Formula  Symmetry  System  lab value  Functional  Remark  Result
CdTiO₃  Pmc2₁, #26  -  CdTiO3 (phase not stated): band gap = 2.8 eV  DSH  -  computed largest energy gap near the Fermi level 4.728 eV; computed HOMO-LUMO energy gap ΔE_HL 4.728 eV
wolframite-type MgMoO4  P2/c  Hf substituting for Mg, 1 in 4  -  r2SCAN meta-GGA  doubtful  largest on-site spin moment 0.519 Bohr magnetons